DFT results

r²SCAN with semicore states run on a-InGaZnO4 cooled at a rate of 270 × 10¹² K/s, Ga atom (bonded to 4 O at 1.80 to 1.92 Å), no defects, quench #3 (remark: such values missed their lab check; a learned potential made the glass) finished: quadrupole interaction constant C_Q of the ⁷¹Ga nucleus = 21.1 MHz